formula	system	theory	remark	min. harmonic freq. in the band [1/cm]	max. harmonic freq. in the band [1/cm]
α-cristobalite SiO2(101) with 4.9 single silanols per nm²	band of the bend of OH bonded to Si (mixed with the Si-O stretch of OH bonded to Si; 3 modes per cell) at the reacting site after the step O-HfCl3* + O → O-HfOCl2* + Cl (earlier: HfCl4 binds at O-H and loses Cl as HCl), 1.6 nm² cell	r²SCAN+rVV10	such values missed their lab check in r2SCAN+rVV10; the product may have lower forms	871	920